When As1 Fe1 Pd5 (space group P4/mmm) is calculated with DFT-r2SCAN, the log moment slope with log volume is 0.14 and the hydrostatic bulk modulus is 172 GPa.
When Al2 Fe1 Ti1 (space group F4̄3m) is calculated with DFT-r2SCAN, the formation energy is -0.3 eV/atom.
When Sr2ZnZrS5 (space group Cmc21) is calculated with DFT-r2SCAN, the formation energy is -1.9 eV/atom.
We ran DFT-r2SCAN on hexagonal elpasolite Cs2NaAlF6 (space group R-3m) and found that its elastic constant (C11) is 70.6 GPa, its elastic constant (C12) is 28.2 GPa, its elastic constant (C13) is 24.8 GPa, its elastic constant (C33) is 75.2 GPa, its elastic constant (C44) is 19.7 GPa and its elastic constant (C14) is -2.4 GPa.
When K2 Sn1 Sr1 Te4 (space group I4̄2m) is calculated with r2SCAN+rVV10, the field gradient Vzz (K) is -1.34 ×10²¹ V/m², the field gradient's asymmetry (K) is 0.01, the quadrupole coupling size (K) is 1.96 MHz, the highest NQR line (K) is 0.980 MHz, the field gradient Vzz (Sr) is -4.75 ×10²¹ V/m² and the field gradient's asymmetry (Sr) is 0.00.
We ran DFT-r2SCAN on La8 S1 Sn5 (space group I4̄) and found that its electrons per atom (filled shells, La 5d) is 2.0, its band centre from the Fermi level (filled shells, La 5d) is -1.90 eV, its electrons per atom (filled shells, La 4f) is 0.1, its band centre from the Fermi level (filled shells, La 4f) is -1.32 eV, its electrons per atom (filled shells, Sn 5s) is 1.3 and its band centre from the Fermi level (filled shells, Sn 5s) is -6.96 eV.
When S6 Sc3 U1 (space group P2₁/m) is calculated with r2SCAN shifted to the HSE06 gap, the refractive index at 589 nm (along b) is 2.78, the refractive index at 589 nm (nearly perpendicular to the ab plane) is 2.91 and the refractive index at 589 nm (at 4° from a) is 3.02.
We ran DFT-r2SCAN on the 193Ir Mössbauer spectrum of ScZrIrAg (space group F-43m) and found that its isomer shift against Ir metal (Ir) is 1.89 mm/s and its quadrupole splitting (Ir) is 0.00 mm/s.
We ran DFT-r2SCAN on Ag5 Se6 Sn1 (space group C2/m) and found that its interband ε2 (3 eV) is 5.6 and its interband ε2 (5 eV) is 11.
We ran DFT-HSE06 on Br5 Fr2 Ni1 (space group I4mm) and found that its calculated band gap is 0.9 eV.
When C₁₀H₈N₂S₂ (space group C222₁) is calculated with r2SCAN+rVV10 shifted to the HSE06 gap, the onset of direct absorption at 1 per μm is 4.58 eV, the calculated onset above band gap is 0.05 eV, the onset of direct absorption at 10 per μm is 4.67 eV, the direct absorption at 589 nm is 0.00 per μm and the efficiency of an ideal solar cell 0.5 μm thick by direct absorption is 0.0 %.
We ran DFT-r2SCAN on Co1 Pt4 Zn1 (space group P4/mmm) and found that its sizes of spin moments (with spin-orbit coupling, Co) is 2.23 μB and its net spin moment (with spin-orbit coupling) is 2.72 μB per formula unit.
When Pd1 Ta1 Zn2 (space group P4/mmm) is calculated with DFT-r2SCAN, the plasma frequency is 5.33 eV, the rms Fermi velocity is 6.62 ×10⁵ m/s, the resistivity times mean free path is 12.1 ×10⁻¹⁶ Ω m², the lowest plasma frequency is 5.27 eV, the highest plasma frequency is 5.35 eV and the resistivity times mean free path along best axis is 11.8 ×10⁻¹⁶ Ω m².
We ran DFT-r2SCAN on La6 N1 Zn2 (space group P2₁/c) and found that its mean Bader charge (La) is 0.89 e, its mean Bader charge (Zn) is -1.64 e and its mean Bader charge (N) is -1.81 e.
When Cl6 Cr1 K1 Li1 (space group C2) is calculated with r2SCAN+U+rVV10, the mean spins with what they induce (Cr) is 2 μB.
We ran r2SCAN+U on Ag1 Co1 Ir1 O6 (space group P3̄1c) and found that its volume is 11 Å³/atom.
When NaGdPo2 (space group R-3m) is calculated with r2SCAN+rVV10, the electrons per atom (filled shells, Gd 5d) is 1.8, the band centre from the valence band top (filled shells, Gd 5d) is -2.26 eV, the electrons per atom (filled shells, Gd 4f) is 7.1, the band centre from the valence band top (filled shells, Gd 4f) is -5.46 eV, the electrons per atom (filled shells, Po 6p) is 4.7 and the band centre from the valence band top (filled shells, Po 6p) is -1.81 eV.
We ran DFT-r2SCAN on Al3 Hf1 Sc4 (space group P4/mmm) and found that its states at Fermi level with spin-orbit coupling is 0.58 per eV per atom and its cohesive energy with spin-orbit coupling is 4.45 eV/atom.
When La3Mg3Ir2Au (space group P-62m) is calculated with DFT-r2SCAN, the electrons per atom (filled shells, Au 5d) is 9.7 and the band centre from the Fermi level (filled shells, Au 5d) is -5.24 eV.
We ran DFT-r2SCAN on Pt2 Si1 Ti1 (space group Cmcm) and found that its states at the Fermi level is 0.51 per eV per atom.
When Nb1 Rh1 Ta2 (space group Ama2) is calculated with DFT-r2SCAN, the permittivity at 633 nm (ε1) is -4.0 and the permittivity at 633 nm (ε2) is 38.
We ran r2SCAN+U on NiIrO4 (space group Cmmm) and found that its plasma frequency is 1.11 eV, its rms Fermi velocity is 1.44 ×10⁵ m/s, its resistivity times mean free path is 65.0 ×10⁻¹⁶ Ω m², its lowest plasma frequency is 0.79 eV, its highest plasma frequency is 1.35 eV and its resistivity times mean free path along best axis is 55.0 ×10⁻¹⁶ Ω m².
When strontium tantalum oxynitride (SrTaO₂N) (space group Ima2) is calculated with DFT-r2SCAN, the hole mass (along a) is 0.24 m_e, the hole mass (along b) is 1.3 m_e and the hole mass (along c) is 12 m_e.
We ran r2SCAN+rVV10 on I8 In3 K3 Pb1 (space group R3̄m) and found that its energy above hull is 45 meV/atom, its cohesive energy is 2.69 eV/atom, its density is 4.19 g/cm³ and its formation energy with spin-orbit coupling is -0.959 eV/atom.